{"formula": "ThRu3Si2", "sg": "P6/mmm", "xc": "r2SCAN", "incompressibility [GPa]": 207}
{"formula": "AgSi23O48", "sg": "P1", "xc": "r2SCAN", "incompressibility [GPa]": 32}
{"formula": "MnZr24W7N48", "sg": "Cm", "xc": "r2SCAN", "incompressibility [GPa]": 187}
{"formula": "Mo8Ga41", "sg": "R-3", "xc": "r2SCAN", "incompressibility [GPa]": 102}
{"formula": "GdNi2Al", "sg": "Pmma", "xc": "r2SCAN", "incompressibility [GPa]": 100}
{"formula": "LiGdMo2O8", "sg": "P2/c", "xc": "r2SCAN", "incompressibility [GPa]": 88}
{"formula": "double perovskite Ca2CoTaO6", "xc": "r2SCAN+U", "incompressibility [GPa]": 195}
{"formula": "As4S3", "sg": "R-3m", "xc": "r2SCAN+D4", "incompressibility [GPa]": 34, "measured": "As4S3 (dimorphite, Pnma): bulk modulus = 17 GPa (static compression)"}
{"formula": "Ti2MoC3", "sg": "Pnma", "xc": "r2SCAN", "incompressibility [GPa]": 286}
{"formula": "TiNbN2", "sg": "P6_3/mmc", "xc": "r2SCAN", "incompressibility [GPa]": 307}
{"formula": "Sr3Ti3O8", "sg": "C2/m", "xc": "r2SCAN", "incompressibility [GPa]": 150}
{"formula": "Mn4FeGa", "sg": "Cmmm", "xc": "r2SCAN", "incompressibility [GPa]": 77}
{"formula": "Ca2CrSbO6", "sg": "P21/c", "xc": "r2SCAN+U", "incompressibility [GPa]": 176}
{"formula": "molybdenum triboride", "sg": "R-3m", "xc": "PBEsol", "incompressibility [GPa]": 283}
{"formula": "Hf3GeN", "sg": "Cmcm", "xc": "r2SCAN", "incompressibility [GPa]": 181}
{"formula": "HgInAsSe", "sg": "R3m", "xc": "r2SCAN+rVV10", "incompressibility [GPa]": 56}
{"formula": "Ca2Ga2O5", "sg": "Ima2", "xc": "r2SCAN+rVV10", "incompressibility [GPa]": 149}
{"formula": "Pu2Pt3", "sg": "Cmce", "xc": "r2SCAN", "incompressibility [GPa]": 120}
{"formula": "Ag2MgSnSe4", "sg": "I-42m", "xc": "r2SCAN+rVV10", "incompressibility [GPa]": 52}
{"formula": "Mn6GaSnC2", "sg": "P4/mmm", "xc": "r2SCAN", "incompressibility [GPa]": 104}
{"formula": "Cd31Be8RuTe40", "sg": "P1", "xc": "r2SCAN+rVV10", "incompressibility [GPa]": 46}
{"formula": "Nb2Au", "sg": "I4/mmm", "xc": "r2SCAN", "incompressibility [GPa]": 188}
{"formula": "Fe5Al4Si", "sg": "P4/mmm", "xc": "r2SCAN", "incompressibility [GPa]": 159}
{"formula": "Ca2NdNbO6", "sg": "P2_1/c", "xc": "r2SCAN", "incompressibility [GPa]": 141}